Compound; Case; Theory; Remark; Core-level Mo 3d5/2 binding energy (from the Fermi level, calibrated to one measured line) [eV]; Core-level Mo 3d5/2 binding-energy shift (relative to the substrate's own line) [eV]; Initial-state part of the Mo 3d5/2 shift (relative to the substrate's own line) [eV]; Final-state (screening) part of the Mo 3d5/2 shift (relative to the substrate's own line) [eV]
bare Mo(110) surface; "surface Mo atom (bonded to 10 Mo, and to 2 C of the adsorbate; 0.1 Å above the adsorbate-free surface's top heavy atom) beside intact adsorbed 1,3-dimethylimidazol-2-ylidene, θ = 0.89 nm⁻²"; r²SCAN ΔSCF on r²SCAN+rVV10 geometries; its lab check passed, but had no case like this; 227.79; -0.10; 0.01; -0.11